Simulation summary

With GGA-PBEsol, we obtain for tetragonal YPaO4 in I41/amd, no. 141 (+4.5% (001) biaxial strain) a lowest zone-center optical phonon frequency (negative if imaginary) of 112.8 cm^-1, an average ε_∞ of 5.552, a static refractive index n(0) averaged over directions of 2.356 and a birefringence n_∥ − n_⊥ relative to the optic axis of -0.006.